triclinic Ba18O54Sr35Zn [P1] by r²SCAN -> volume 18 Å3/atom